At the r2SCAN+rVV10 level, a cubic Cs2PbCl6(110)/tetragonal CuGaS2(110) stack shows a work of separation of 0.652 J/m², a shortest distance across of 2.19 Å and an interface dipole of 1.10 eV.

According to r2SCAN+rVV10, a cubic ZrMo2(111)/hexagonal ThIr5(0001) stack has a work of separation of 7.20 J/m², a shortest distance across of 2.60 Å and a contact potential of -1.87 eV.

According to r2SCAN+rVV10, a tetragonal Sn(110)/tetragonal Ba2Nb5O9(001) stack has a work of separation of 0.992 J/m², a shortest distance across of 3.38 Å and a contact potential of 2.44 eV.

According to r2SCAN+rVV10, a cubic VIr3(100)/tetragonal TiAl(001) stack has a work of separation of 7.21 J/m², a shortest distance across of 2.71 Å and a contact potential of 0.520 eV.

According to r2SCAN+rVV10, bilayer SnPHO3 has a work of separation of 0.333 J/m², a shear stiffness of 45.6 GPa/nm and a gap between the layers' outermost nuclei of 1.47 Å.

At the r2SCAN+rVV10 level, a cubic RuTe2(100)/TiO2(100) (P42/mnm) stack, coincidence cell 2 shows a work of separation of 0.497 J/m², a shortest distance across of 2.45 Å and an interface dipole of -0.615 eV.

At the r2SCAN+rVV10 level, a cubic CaS(100)/tetragonal BaHfN2(001) stack, coincidence cell 2 shows a work of separation of 0.389 J/m², a shortest distance across of 3.13 Å and an interface dipole of 0.396 eV.

At the r2SCAN+rVV10 level, Fm-3m SrS(100) on I4/mmm Sr4P2O(001) shows a work of separation of 0.498 J/m², a shortest distance across of 2.98 Å and an interface dipole of -0.254 eV.

At the r2SCAN+rVV10 level, a monoclinic TiO(001)/cubic Cu(111) stack, coincidence cell 4 shows a work of separation of 2.24 J/m², a shortest distance across of 2.22 Å and a contact potential of -2.13 eV.

At the r2SCAN+rVV10 level, an orthorhombic MgTi2O5(110)/monoclinic BiVO4(010) stack shows a work of separation of 1.12 J/m², a shortest distance across of 2.04 Å and an interface dipole of -0.942 eV.

At the r2SCAN+rVV10 level, P-4m2 AlInAs2(100) [zincblende (110)] on P3121 B2O3(01-11) shows a work of separation of 0.340 J/m², a shortest distance across of 1.86 Å and an interface dipole of -0.273 eV.

At the r2SCAN+rVV10 level, a cubic Pd(110)/cubic Dy2O3(110) stack (remark: this method failed a lab check: work of separation) shows a work of separation of 1.86 J/m².